In3BP4 [P-43m, no. 215] by WC → average electron effective mass 0.27 m_e
GaAlSe3 [C2/m, no. 12] by DFT-PBEsol (remark: doubtful: the gap is so narrow that the bands may be inverted) → average electron effective mass 0.08 m_e
Al4PAsSb2 [P3m1, no. 156] by DFT-PBEsol (remark: doubtful: the gap is so narrow that the bands may be inverted) → average electron effective mass 0.21 m_e
BCT-ZnO by DFT-PBEsol → average electron effective mass 0.15 m_e; vs observed: ZnO (P63mc): electron mass 0.28 m_e (density-of-states)
ordered Sn0.5Si0.5O2 [Pmn21, no. 31], (001) plane strained biaxially by +0.5% by vdW-DF-C09 → average electron effective mass 0.28 m_e
Pb2TiSnO6 [Pmm2] by DFT (LDA) (remark: doubtful) → average electron effective mass 0.74 m_e
ZrSSe [P3m1, no. 156] by r2SCAN+rVV10 → average electron effective mass 0.62 m_e
Ba3ZrHf2O9 [P4/mmm] by DFT-r2SCAN → average electron effective mass 0.54 m_e